According to PET-OMat-S (machine-learned potential), HfPd5Zn (P4/mmm) (remark: without LO-TO splitting) has a highest optical phonon frequency at Γ of 226 cm⁻¹.